First-principles data

Compound; Symmetry; Case; Theory; Remark; Result
beta-trisilicon tetranitride; -; As_N center, N(6h) site, charge -2, As displaced off the lattice site, without free-carrier scattering, 1e20 cm⁻³ defects; PBEsol (partly with r2SCAN force constants) + T-matrix and Boltzmann transport; "the same calculation in r2SCAN missed its lab check on dopants that give free carriers; this method makes the pure crystal's conductivity far too high"; "mode-averaged phonon scattering rate at 2 THz due solely to defect-induced mass disorder 1.1 ns⁻¹; mode-averaged phonon scattering rate at 3 THz due solely to defect-induced mass disorder 15 ns⁻¹; mode-averaged phonon scattering rate at 4 THz due solely to defect-induced mass disorder 130 ns⁻¹; mode-averaged phonon scattering rate at 6 THz due solely to defect-induced mass disorder 100 ns⁻¹; mode-averaged phonon scattering rate at 8 THz due solely to defect-induced mass disorder 71 ns⁻¹; mode-averaged phonon scattering rate at 12 THz due solely to defect-induced mass disorder 52 ns⁻¹"
3C-carborundum; F-43m; Fe_C center, charge state +3, 3 unpaired electrons, off-site Fe resembling a vacancy-interstitial pair, free-carrier scattering neglected, defect concentration 1 × 10²⁰ cm⁻³; PBEsol (partly with r2SCAN force constants) + T-matrix and Boltzmann transport; "the same calculation in r2SCAN missed its lab check on dopants that give free carriers; leaves out scattering by the defect's spin or reorientation; from a small supercell, whose images affect the defect strongly"; "mode-averaged phonon scattering rate at 2 THz due solely to defect-induced mass disorder 0.21 ns⁻¹; mode-averaged phonon scattering rate at 3 THz due solely to defect-induced mass disorder 1.3 ns⁻¹; mode-averaged phonon scattering rate at 4 THz due solely to defect-induced mass disorder 5.8 ns⁻¹; mode-averaged phonon scattering rate at 6 THz due solely to defect-induced mass disorder 82 ns⁻¹; mode-averaged phonon scattering rate at 8 THz due solely to defect-induced mass disorder 94 ns⁻¹; mode-averaged phonon scattering rate at 12 THz due solely to defect-induced mass disorder 48 ns⁻¹"
wurtzite zinc(II) oxide; P63mc; Ba_Zn center, N_defect = 1E+20 cm-3, zero defect charge; r2SCAN + T-matrix and Boltzmann transport; this method missed its lab check; "mode-averaged phonon scattering rate at 1.5 THz due solely to defect-induced mass disorder 1.9 ns⁻¹; mode-averaged phonon scattering rate at 2 THz due solely to defect-induced mass disorder 12 ns⁻¹; mode-averaged phonon scattering rate at 3 THz due solely to defect-induced mass disorder 27 ns⁻¹; mode-averaged phonon scattering rate at 4 THz due solely to defect-induced mass disorder 20 ns⁻¹"
wurtzite aluminium nitride; P63mc; Cr_Al center, defect conc. 1E20/cm3, q = -1, 4 unpaired e⁻, excl. free-carrier scattering; r2SCAN + T-matrix and Boltzmann transport; "this method missed its lab check on dopants that give free carriers; leaves out scattering by the defect's spin or reorientation"; "mode-averaged phonon scattering rate at 2 THz due solely to defect-induced mass disorder 0.11 ns⁻¹; mode-averaged phonon scattering rate at 3 THz due solely to defect-induced mass disorder 0.63 ns⁻¹; mode-averaged phonon scattering rate at 4 THz due solely to defect-induced mass disorder 2.6 ns⁻¹; mode-averaged phonon scattering rate at 6 THz due solely to defect-induced mass disorder 35 ns⁻¹; mode-averaged phonon scattering rate at 8 THz due solely to defect-induced mass disorder 49 ns⁻¹; mode-averaged phonon scattering rate at 12 THz due solely to defect-induced mass disorder 37 ns⁻¹"